## SrNiHfS3 (space group P21/m)
r²SCAN results
remark: metallic, and in good metals electrons carry most of the heat
B/G ratio: 1.90
longitudinal sound velocity: 4.75 km/s
shear-wave speed c_s: 2.64 km/s
mean sound velocity v_m: 2.94 km/s
Debye temperature (Θ_D): 323 K
amorphous limit of the lattice thermal conductivity: 0.76 W m⁻¹ K⁻¹